[DFT (PBEsol)] FeBi2ScO6 (R3, No. 146), aluminum-for-iron substitution (AlFe), substituted fraction x = 1/4 (remark: not the ground state): unit-cell edge length a = 5.615 Å, lattice constant c = 13.99 Å, average of the 6 shortest interatomic distances from the doping site = 1.956 Å, volumetric strain based on volume per atom = -1.443 %